- CH$_3$C(CH)(O)O* + O* → CH$_3$C(C)(O)O* + OH* step on the (100) surface of Ir: rev-vdW-DF2 C-H bond length in the transition state (breaking bond) 1.38 Å, transition-state H–O distance for the bond being formed 1.24 Å, absolute value of the transition-state imaginary frequency, frozen slab 1453 1/cm, q$_{ads}$(TS), net Bader charge -1.60 e, zero-point energy correction to the forward activation energy -0.14 eV